Within PBE, AlIn2P2As [I-4m2, no. 119] is found to have a calculated band gap of 0.74 eV.